Calculated properties

Si: the Si(001) surface with 1 B, 1 P, 1 Si and 1 H added, structure a87fff
functional: PBEsol
energy relative to the initial configuration: -0.52 eV